Relaxed structures from a DFT study of interstitial B at the Si core of the Frank partial of vacancy type in SiC (P63mc)

They can include metastable forms and reference structures, such as a clean host or a free molecule. Learned potentials proposed many of the starting structures, and made any amorphous part.

The defect in the dipole's cell (BC360Si360, charge +3), relaxed in r2SCAN:
721
Lattice="15.9459 -19.0004 0.0069 16.0182 19.0004 0.1043 0 0 12.3107" pbc="T T T"
Si 21.263 -10.886 0.049
C 15.93 -9.078 0.037
Si 14.172 -8.371 0.03
Si 10.655 -5.572 0.023
C 21.249 -8.992 0.055
Si 19.465 -8.442 0.051
Si 24.793 -8.042 0.069
C 19.469 -6.553 0.069
C 14.187 -6.493 0.052
Si 15.97 -5.935 0.067
Si 21.218 -5.883 0.078
C 16.019 -4.063 0.096
C 21.227 -4.015 0.092
C 10.704 -3.709 0.068
Si 17.776 -3.445 0.099
Si 22.952 -3.363 0.116
Si 12.541 -3.338 0.098
C 17.859 -1.568 0.128
C 23.055 -1.48 0.148
Si 16.114 -0.938 0.142
Si 21.273 -0.947 0.127
C 21.217 0.893 0.108
Si 19.482 1.553 0.124
C 8.989 2.867 0.121
C 24.697 3.115 0.104
C 19.482 3.42 0.116
Si 21.23 4 0.103
Si 16.022 4.06 0.136
C 10.687 5.608 0.116
Si 7.118 5.747 0.071
C 21.273 5.848 0.09
C 16.007 5.932 0.115
Si 12.453 6.377 0.116
Si 17.763 6.576 0.106
C 7.125 7.658 0.07
C 12.464 8.258 0.098
C 17.766 8.465 0.091
Si 10.656 8.682 0.091
Si 15.988 9.081 0.092
C 10.658 10.572 0.074
C 12.685 -1.512 0.174
Si 10.975 -0.869 0.229
C 16.12 0.929 0.168
Si 14.38 1.552 0.193
C 14.289 3.411 0.152
Si 10.731 3.748 0.151
C 11.042 0.919 0.286
Si 9.222 1.027 0.398
Si 24.285 1.386 0.421
Si 6.359 0.232 1.23
C 7.995 -3.319 1.413
Si 4.462 -2.305 1.432
C 4.497 -0.356 1.36
C 16.793 -16.752 1.491
C 18.621 -14.199 1.531
C 13.233 -14.044 1.522
Si 15.039 -13.487 1.53
C 9.729 -11.104 1.533
Si 13.283 -10.827 1.547
C 7.942 -8.388 1.512
Si 11.509 -8.15 1.547
C 6.162 -5.674 1.487
Si 7.967 -5.223 1.471
C 2.631 -2.901 1.463
Si 0.817 0.326 1.454
C 6.352 2.287 1.486
Si 2.677 2.881 1.484
Si 20.41 -13.517 1.555
C 15.038 -11.573 1.553
C 20.4 -11.586 1.58
Si 18.606 -10.998 1.569
C 18.593 -9.098 1.585
C 13.259 -8.938 1.563
C 23.922 -8.742 1.608
Si 16.823 -8.461 1.581
Si 22.113 -8.312 1.602
C 16.835 -6.571 1.603
C 22.112 -6.44 1.612
C 11.513 -6.269 1.562
Si 18.597 -5.945 1.611
Si 13.331 -5.835 1.593
Si 23.861 -5.733 1.62
C 18.633 -4.068 1.633
C 13.389 -3.986 1.633
C 23.845 -3.908 1.625
Si 15.169 -3.422 1.64
Si 20.373 -3.417 1.64
Si 9.813 -3.012 1.61
Si 25.496 -2.996 1.62
C 29.119 -2.934 1.599
Si 24.209 -1.151 1.622
C 30.922 -0.306 1.583
C 25.34 0.399 1.58
Si 27.287 0.517 1.58
Si 22.121 1.545 1.581
C 27.38 2.506 1.608
Si 29.216 3.029 1.609
Si 8.039 3.309 1.635
C 22.077 3.378 1.64
Si 23.855 3.839 1.624
C 8.029 5.221 1.621
C 23.929 5.658 1.634
C 18.64 5.931 1.645
Si 25.753 6.008 1.621
Si 9.775 6.098 1.647
Si 20.409 6.512 1.636
C 9.795 7.985 1.632
Si 7.98 8.373 1.611
C 15.12 8.426 1.634
C 20.417 8.389 1.624
Si 23.992 8.728 1.624
Si 13.326 8.943 1.634
Si 18.652 9.08 1.626
C 13.316 10.847 1.617
C 18.64 10.977 1.614
Si 11.508 11.298 1.611
Si 22.199 11.419 1.611
Si 16.858 11.634 1.613
C 11.492 13.23 1.6
C 16.841 13.556 1.6
Si 13.226 14.084 1.601
Si 18.641 14.174 1.591
Si 14.992 16.753 1.585
C 15.267 -1.556 1.679
C 20.463 -1.548 1.673
Si 13.539 -0.916 1.711
Si 18.704 -0.943 1.672
C 13.564 0.926 1.742
C 18.716 0.927 1.693
Si 16.956 1.565 1.701
C 11.677 3.323 1.701
C 16.895 3.439 1.675
Si 13.404 3.992 1.687
Si 18.633 4.061 1.661
C 13.369 5.844 1.658
Si 15.12 6.54 1.651
C 9.944 -1.179 1.797
Si 11.824 1.508 1.8
C 8.762 -0.072 2.048
C 7.285 -0.561 2.615
Si 7.18 -2.511 2.908
Si 3.578 0.307 2.934
C 14.055 -16.693 3.039
Si 15.893 -16.094 3.037
C 8.828 -5.951 3.027
Si 5.312 -4.946 3.019
C 5.346 -3.003 2.98
C 1.73 -0.324 2.981
C 3.593 2.239 3.014
Si 5.41 2.909 3.035
C 15.917 -14.173 3.064
Si 17.719 -13.555 3.074
Si 12.386 -13.307 3.066
C 17.715 -11.638 3.101
C 12.373 -11.399 3.083
Si 15.942 -10.971 3.096
Si 21.263 -10.888 3.127
Si 10.634 -10.568 3.074
C 15.931 -9.077 3.114
C 21.249 -8.997 3.134
C 10.595 -8.683 3.081
Si 14.173 -8.37 3.107
Si 19.468 -8.44 3.129
Si 8.843 -7.847 3.051
C 14.188 -6.493 3.129
C 19.475 -6.548 3.147
Si 15.971 -5.935 3.144
Si 10.655 -5.573 3.1
C 10.703 -3.709 3.145
C 26.497 -3.333 3.149
Si 28.181 -2.345 3.14
C 28.112 -0.276 3.123
Si 30.009 0.356 3.125
Si 24.818 1.24 3.137
C 5.385 4.873 3.087
Si 7.118 5.747 3.148
C 7.126 7.657 3.147
Si 19.536 11.59 3.15
C 14.147 13.495 3.143
C 19.527 13.508 3.133
Si 15.934 14.186 3.137
C 15.909 16.117 3.124
Si 17.738 16.751 3.106
Si 24.798 -8.05 3.152
C 24.8 -6.174 3.153
Si 21.227 -5.876 3.153
Si 26.522 -5.278 3.153
C 16.02 -4.063 3.173
C 21.248 -4.001 3.166
Si 17.777 -3.443 3.176
Si 12.54 -3.338 3.175
Si 22.987 -3.341 3.162
C 17.858 -1.567 3.203
C 23.165 -1.426 3.161
Si 16.116 -0.938 3.218
Si 21.37 -0.921 3.19
C 16.128 0.928 3.237
C 21.415 0.926 3.221
Si 19.584 1.563 3.219
C 8.988 2.867 3.199
C 24.651 3.037 3.155
Si 26.589 3.317 3.156
C 14.292 3.411 3.228
C 19.497 3.423 3.201
Si 10.731 3.748 3.228
Si 21.24 3.999 3.199
Si 16.025 4.06 3.212
C 26.583 5.224 3.163
C 10.687 5.608 3.193
C 16.008 5.932 3.191
C 21.276 5.851 3.179
Si 23.067 6.347 3.169
Si 12.454 6.376 3.193
Si 17.764 6.575 3.182
C 23.074 8.209 3.164
C 12.467 8.256 3.176
C 17.767 8.465 3.168
Si 10.659 8.68 3.168
Si 21.317 8.964 3.162
Si 15.988 9.08 3.169
C 10.663 10.567 3.152
C 21.301 10.848 3.151
C 15.973 10.983 3.155
Si 14.175 11.551 3.154
C 12.683 -1.513 3.251
Si 10.973 -0.869 3.306
Si 14.385 1.551 3.266
C 11.04 0.919 3.363
Si 9.221 1.027 3.475
Si 6.359 0.232 4.308
C 4.498 -0.356 4.438
Si 7.967 -5.224 4.549
C 7.995 -3.319 4.491
C 2.631 -2.901 4.541
Si 4.462 -2.305 4.51
Si 0.811 0.325 4.533
C 16.791 -16.753 4.57
C 18.62 -14.2 4.609
C 13.235 -14.043 4.6
Si 15.039 -13.487 4.606
Si 20.41 -13.518 4.633
C 15.038 -11.573 4.63
C 9.727 -11.104 4.61
Si 18.606 -10.998 4.646
Si 13.283 -10.827 4.626
C 13.259 -8.938 4.638
C 7.942 -8.385 4.59
Si 11.509 -8.149 4.625
C 11.512 -6.269 4.639
C 6.162 -5.674 4.564
C 25.375 0.4 4.64
C 6.352 2.287 4.564
Si 2.676 2.88 4.562
C 20.4 -11.588 4.658
C 18.594 -9.098 4.662
C 23.922 -8.748 4.687
Si 16.824 -8.46 4.658
Si 22.114 -8.313 4.678
C 16.837 -6.57 4.68
C 22.114 -6.44 4.689
Si 18.6 -5.942 4.687
Si 13.33 -5.835 4.67
Si 23.861 -5.727 4.691
C 18.639 -4.063 4.707
C 13.388 -3.986 4.71
C 23.845 -3.899 4.695
Si 15.168 -3.422 4.715
Si 20.384 -3.407 4.705
Si 9.812 -3.012 4.688
Si 25.504 -2.998 4.693
C 29.116 -2.935 4.681
C 20.491 -1.536 4.72
Si 24.234 -1.138 4.685
Si 18.722 -0.941 4.732
C 30.912 -0.307 4.662
Si 27.291 0.51 4.671
C 18.729 0.927 4.748
C 27.383 2.51 4.689
Si 29.215 3.03 4.688
Si 8.038 3.31 4.713
C 16.895 3.439 4.75
C 22.085 3.358 4.747
Si 23.861 3.808 4.717
Si 18.631 4.061 4.74
C 8.029 5.221 4.699
C 23.93 5.642 4.695
C 13.37 5.843 4.735
C 18.638 5.932 4.722
Si 25.75 6.006 4.71
Si 9.776 6.098 4.725
Si 15.121 6.539 4.727
Si 20.406 6.519 4.714
C 9.796 7.985 4.71
Si 7.98 8.37 4.689
C 15.122 8.425 4.711
C 20.414 8.394 4.702
Si 23.992 8.733 4.702
Si 13.328 8.941 4.711
Si 18.65 9.082 4.704
C 13.318 10.844 4.696
C 18.639 10.978 4.691
Si 11.511 11.294 4.691
Si 22.199 11.419 4.689
Si 16.857 11.634 4.691
C 11.496 13.217 4.685
C 16.841 13.556 4.678
Si 13.223 14.082 4.682
Si 18.641 14.174 4.668
Si 14.987 16.752 4.664
C 15.263 -1.557 4.752
Si 13.537 -0.916 4.785
C 13.564 0.926 4.813
Si 16.964 1.565 4.761
C 11.677 3.323 4.777
Si 13.405 3.992 4.763
C 9.944 -1.179 4.875
Si 11.823 1.509 4.875
Si 22.195 1.52 4.878
C 8.761 -0.072 5.126
C 7.285 -0.562 5.692
Si 7.18 -2.511 5.986
Si 3.578 0.307 6.011
Si 24.48 1.27 6.025
C 14.051 -16.694 6.118
Si 15.89 -16.095 6.115
C 15.915 -14.174 6.141
Si 12.387 -13.297 6.143
Si 8.843 -7.847 6.129
C 8.828 -5.951 6.106
Si 5.312 -4.946 6.096
C 5.346 -3.003 6.058
C 1.73 -0.325 6.058
C 3.592 2.238 6.091
Si 5.41 2.909 6.113
Si 17.718 -13.555 6.151
C 17.715 -11.638 6.178
C 12.38 -11.39 6.161
Si 15.941 -10.971 6.173
Si 21.262 -10.888 6.205
Si 10.637 -10.568 6.152
C 15.93 -9.077 6.191
C 21.248 -8.997 6.212
C 10.595 -8.682 6.158
Si 14.172 -8.371 6.184
Si 19.467 -8.44 6.206
Si 24.797 -8.049 6.227
C 14.187 -6.493 6.206
C 19.473 -6.549 6.224
C 24.8 -6.174 6.227
Si 15.971 -5.935 6.22
Si 21.225 -5.876 6.226
Si 10.655 -5.572 6.178
Si 26.52 -5.276 6.23
C 16.019 -4.063 6.248
C 21.243 -4.002 6.239
C 10.703 -3.709 6.223
Si 17.776 -3.443 6.246
Si 22.978 -3.333 6.225
C 26.494 -3.334 6.233
Si 28.173 -2.344 6.22
C 23.143 -1.419 6.22
C 28.091 -0.277 6.215
Si 29.997 0.357 6.207
C 24.701 3.088 6.225
Si 26.556 3.328 6.233
C 5.385 4.873 6.165
C 26.601 5.241 6.239
Si 7.118 5.747 6.226
Si 23.065 6.345 6.236
C 7.126 7.656 6.226
C 23.074 8.208 6.237
C 17.766 8.465 6.246
Si 10.659 8.68 6.247
Si 21.316 8.964 6.239
Si 15.988 9.08 6.247
C 10.663 10.567 6.232
C 21.301 10.848 6.229
C 15.973 10.983 6.233
Si 14.175 11.551 6.232
Si 19.536 11.59 6.227
C 14.147 13.495 6.222
C 19.527 13.508 6.21
Si 15.933 14.186 6.215
C 15.908 16.117 6.202
Si 17.738 16.75 6.184
Si 12.54 -3.338 6.253
C 17.856 -1.567 6.263
C 12.684 -1.512 6.328
Si 16.114 -0.937 6.285
Si 21.335 -0.925 6.27
C 16.125 0.93 6.301
Si 14.382 1.552 6.336
Si 19.514 1.557 6.311
C 8.988 2.867 6.276
C 14.29 3.411 6.304
C 19.481 3.424 6.282
Si 10.731 3.748 6.305
Si 21.224 4.011 6.27
Si 16.023 4.06 6.288
C 10.688 5.608 6.271
C 16.008 5.932 6.268
C 21.27 5.859 6.254
Si 12.455 6.376 6.27
Si 17.763 6.576 6.26
C 12.467 8.256 6.253
Si 10.974 -0.869 6.383
C 11.04 0.919 6.439
C 21.257 0.91 6.351
Si 9.221 1.027 6.552
Si 6.359 0.232 7.386
C 4.498 -0.356 7.516
C 16.791 -16.752 7.647
C 6.162 -5.674 7.642
Si 7.967 -5.223 7.627
C 7.996 -3.319 7.569
C 2.631 -2.901 7.618
Si 4.462 -2.305 7.587
Si 0.813 0.326 7.608
C 6.352 2.287 7.642
Si 2.676 2.88 7.639
C 18.62 -14.199 7.686
C 13.232 -14.043 7.678
Si 15.036 -13.488 7.684
Si 20.41 -13.518 7.711
C 15.038 -11.573 7.708
C 20.4 -11.586 7.736
C 9.729 -11.102 7.688
Si 18.606 -10.999 7.723
Si 13.285 -10.824 7.704
C 18.593 -9.099 7.739
C 13.26 -8.936 7.717
Si 16.822 -8.462 7.736
C 7.941 -8.388 7.668
Si 11.509 -8.149 7.703
C 11.513 -6.269 7.717
Si 13.331 -5.835 7.747
Si 24.195 -1.133 7.745
C 30.914 -0.307 7.736
C 25.242 0.438 7.658
Si 27.207 0.536 7.73
Si 18.641 14.174 7.746
Si 14.988 16.753 7.741
C 23.922 -8.742 7.766
Si 22.112 -8.312 7.754
C 16.833 -6.572 7.757
C 22.111 -6.44 7.765
Si 18.595 -5.947 7.764
Si 23.858 -5.728 7.759
C 18.627 -4.072 7.782
C 13.389 -3.986 7.787
C 23.839 -3.904 7.76
Si 15.169 -3.421 7.792
Si 20.366 -3.423 7.775
Si 9.813 -3.011 7.765
Si 25.486 -2.983 7.762
C 29.115 -2.933 7.759
C 15.268 -1.555 7.827
C 20.443 -1.56 7.782
Si 18.688 -0.944 7.804
C 18.664 0.924 7.833
Si 16.928 1.565 7.844
C 27.367 2.511 7.761
Si 29.201 3.028 7.763
Si 8.039 3.309 7.79
C 16.885 3.44 7.829
C 22.072 3.381 7.809
Si 23.862 3.838 7.753
Si 13.403 3.992 7.84
Si 18.622 4.064 7.818
C 8.03 5.221 7.777
C 23.928 5.661 7.767
C 13.369 5.844 7.813
C 18.636 5.934 7.802
Si 25.756 6.009 7.781
Si 9.776 6.098 7.802
Si 15.119 6.54 7.805
Si 20.405 6.517 7.793
C 9.795 7.985 7.787
Si 7.98 8.373 7.767
C 15.12 8.426 7.789
C 20.416 8.393 7.782
Si 23.992 8.728 7.779
Si 13.326 8.942 7.789
Si 18.651 9.082 7.782
C 13.316 10.847 7.774
C 18.64 10.977 7.769
Si 11.508 11.298 7.771
Si 22.199 11.419 7.766
Si 16.857 11.634 7.769
C 11.491 13.229 7.769
C 16.842 13.556 7.755
Si 13.224 14.085 7.76
Si 13.539 -0.916 7.862
C 13.564 0.927 7.888
Si 22.06 1.546 7.912
C 11.676 3.323 7.855
C 9.946 -1.179 7.952
Si 11.823 1.509 7.951
C 8.764 -0.071 8.203
C 7.286 -0.561 8.77
Si 24.263 1.384 8.902
C 5.347 -3.003 9.135
Si 7.181 -2.511 9.063
C 1.73 -0.324 9.134
Si 3.578 0.307 9.089
C 14.049 -16.69 9.193
Si 15.89 -16.093 9.192
C 15.916 -14.173 9.219
Si 17.719 -13.555 9.229
Si 12.384 -13.299 9.22
C 12.379 -11.391 9.238
Si 10.636 -10.569 9.23
C 10.595 -8.682 9.237
Si 8.843 -7.848 9.207
C 8.828 -5.952 9.183
Si 5.313 -4.946 9.174
C 23.045 -1.478 9.241
C 3.593 2.239 9.168
Si 5.41 2.91 9.19
C 5.385 4.873 9.242
C 17.715 -11.638 9.256
Si 15.941 -10.971 9.251
Si 21.263 -10.886 9.284
C 15.93 -9.078 9.269
C 21.249 -8.992 9.291
Si 14.172 -8.37 9.262
Si 19.465 -8.442 9.284
Si 24.793 -8.041 9.308
C 19.468 -6.553 9.302
C 14.186 -6.493 9.284
C 24.792 -6.155 9.31
Si 15.969 -5.936 9.298
Si 21.217 -5.884 9.302
Si 10.656 -5.572 9.256
Si 26.514 -5.27 9.312
C 16.017 -4.064 9.327
C 21.225 -4.017 9.315
C 10.704 -3.709 9.301
Si 17.773 -3.447 9.327
Si 22.947 -3.359 9.272
Si 12.542 -3.337 9.331
C 26.477 -3.29 9.313
Si 28.18 -2.327 9.293
C 17.852 -1.571 9.348
Si 21.263 -0.949 9.317
C 28.09 -0.267 9.263
Si 30.004 0.364 9.271
C 24.689 3.104 9.279
Si 26.546 3.32 9.296
Si 21.227 4.002 9.346
C 26.598 5.234 9.318
C 10.688 5.608 9.349
Si 7.118 5.747 9.304
C 16.005 5.933 9.347
C 21.271 5.851 9.338
Si 23.069 6.334 9.319
Si 12.454 6.377 9.348
Si 17.761 6.578 9.338
C 7.125 7.657 9.303
C 23.074 8.201 9.318
C 12.465 8.258 9.331
C 17.765 8.466 9.324
Si 10.656 8.682 9.324
Si 21.318 8.962 9.318
Si 15.987 9.081 9.325
C 10.658 10.572 9.309
C 21.302 10.848 9.307
C 15.973 10.984 9.311
Si 14.175 11.552 9.31
Si 19.536 11.589 9.305
C 14.149 13.496 9.299
C 19.528 13.507 9.288
Si 15.935 14.186 9.293
C 15.91 16.117 9.278
Si 17.739 16.751 9.261
C 12.687 -1.511 9.406
Si 16.109 -0.937 9.368
C 16.105 0.929 9.387
C 21.189 0.89 9.39
Si 14.371 1.552 9.418
Si 19.461 1.554 9.379
C 8.989 2.867 9.354
C 14.285 3.412 9.383
C 19.478 3.422 9.359
Si 10.731 3.748 9.384
Si 16.017 4.062 9.367
Si 10.976 -0.869 9.461
C 11.043 0.919 9.518
Si 9.223 1.027 9.63
Si 6.36 0.233 10.463
C 7.996 -3.319 10.646
C 4.499 -0.356 10.593
C 16.792 -16.751 10.723
C 7.942 -8.389 10.746
C 6.162 -5.674 10.72
Si 7.967 -5.223 10.704
C 2.632 -2.901 10.696
Si 4.463 -2.305 10.665
Si 0.813 0.327 10.684
C 6.353 2.287 10.719
Si 2.676 2.881 10.717
C 18.62 -14.199 10.764
C 13.234 -14.04 10.755
Si 15.039 -13.486 10.762
Si 20.41 -13.517 10.788
C 15.039 -11.573 10.786
C 20.4 -11.587 10.813
C 9.725 -11.109 10.765
Si 18.606 -10.999 10.802
Si 13.285 -10.825 10.78
C 18.592 -9.099 10.818
C 13.26 -8.936 10.795
C 23.921 -8.741 10.842
Si 16.822 -8.462 10.814
Si 22.116 -8.304 10.833
Si 11.509 -8.149 10.781
C 16.833 -6.573 10.835
C 22.116 -6.421 10.844
C 11.513 -6.269 10.795
Si 18.594 -5.948 10.843
Si 13.331 -5.835 10.826
Si 23.864 -5.699 10.844
C 23.837 -3.824 10.848
Si 9.814 -3.011 10.843
Si 25.509 -2.958 10.844
C 29.117 -2.929 10.832
Si 23.855 -1.179 10.845
C 30.913 -0.304 10.81
B 25.336 0.294 10.826
Si 27.333 0.545 10.822
C 27.368 2.522 10.841
Si 29.21 3.037 10.841
Si 23.875 3.786 10.848
Si 7.979 8.373 10.844
C 18.64 10.978 10.847
Si 11.509 11.298 10.846
Si 22.199 11.418 10.844
Si 16.857 11.634 10.847
C 11.493 13.228 10.838
C 16.842 13.556 10.833
Si 13.226 14.086 10.835
Si 18.642 14.174 10.824
Si 14.991 16.754 10.816
C 18.627 -4.072 10.864
C 13.39 -3.985 10.866
Si 15.17 -3.421 10.872
Si 20.368 -3.428 10.862
C 15.269 -1.555 10.911
C 20.452 -1.562 10.88
Si 13.54 -0.916 10.943
Si 18.687 -0.947 10.892
C 23.925 0.747 10.852
C 18.647 0.92 10.912
Si 22.025 1.483 10.89
Si 16.918 1.564 10.925
Si 8.039 3.309 10.868
C 11.676 3.323 10.934
C 22.097 3.313 10.879
C 16.883 3.44 10.906
Si 13.403 3.993 10.92
Si 18.619 4.065 10.893
C 8.03 5.221 10.855
C 23.927 5.626 10.855
C 13.369 5.845 10.891
C 18.635 5.935 10.878
Si 25.753 5.999 10.857
Si 9.775 6.099 10.88
Si 15.119 6.54 10.884
Si 20.403 6.519 10.869
C 9.794 7.986 10.865
C 15.12 8.426 10.867
C 20.414 8.394 10.858
Si 23.992 8.727 10.857
Si 13.326 8.943 10.867
Si 18.65 9.082 10.86
C 13.316 10.847 10.851
C 9.946 -1.179 11.03
C 13.565 0.927 10.974
Si 11.824 1.509 11.033
C 8.764 -0.071 11.281
C 7.286 -0.561 11.847
Si 7.181 -2.511 12.141
C 5.346 -3.003 12.213
C 1.73 -0.324 12.211
Si 3.578 0.308 12.166
C 3.593 2.239 12.246
C 14.054 -16.691 12.27
Si 15.894 -16.092 12.269
C 15.916 -14.172 12.297
Si 17.719 -13.554 12.307
Si 12.386 -13.297 12.297
C 17.715 -11.637 12.335
C 12.379 -11.391 12.315
Si 15.941 -10.971 12.329
Si 10.636 -10.57 12.305
C 10.595 -8.683 12.313
Si 8.843 -7.848 12.284
C 8.828 -5.952 12.261
Si 5.313 -4.946 12.252
Si 5.411 2.91 12.268
C 5.385 4.873 12.32
Si 17.739 16.751 12.338
C 24.793 -6.156 12.379
Si 26.515 -5.272 12.378
C 26.482 -3.288 12.373
Si 28.191 -2.333 12.372
C 28.126 -0.273 12.365
Si 30.022 0.362 12.361
Si 26.555 3.324 12.39
C 26.601 5.236 12.396
Si 23.069 6.334 12.393
C 23.075 8.2 12.395
Si 21.318 8.961 12.395
C 21.302 10.847 12.385
C 15.973 10.983 12.388
Si 14.175 11.552 12.387
Si 19.537 11.589 12.383
C 14.149 13.496 12.375
C 19.528 13.507 12.366
Si 15.935 14.187 12.37
C 15.91 16.118 12.355
